Simulation summary

| Compound | Symmetry | System | Functional | Remark | pre-exponential factor of the net-transport (non-tracer) diffusion coefficient of Ir along the b axis [cm²/s] |
|---|---|---|---|---|---|
| iridium monosilicide | No. 62 | 0.2 at.% excess Si | r2SCAN + transition-state theory with r2SCAN vibrations | this method missed its lab check on diffusion in compounds; the perfect crystal would probably distort at 0 K; a lower path may exist; the crystal distorts easily, so it may depend on the cell; may not be converged with the cell's size | 2e-07 |